amorphous SiO2 with 4.1 OH per nm², band of the antisymmetric deformation of SiH3 bonded to O (2 modes per cell) at the reacting site after the step O-H* + SiH3(NiPr2) → O-SiH3* + HNiPr2, 1.5 nm² cell
functional: rev-vdW-DF2
remark: not checked against measurements; one small patch, and a learned potential made the glass; the product may have lower forms
infrared intensity (per cell, field normal to the surface): 61 km/mol